Computed values

tetragonal Ni2Dy3B2N3 (I4/mmm)
functional: r2SCAN
formation energy: -1.4 eV/atom

CsDyS2 (P63/mmc)
functional: optB86b-vdW
remark: 4f moments left out
net magnetic moment: 0.0 μB/atom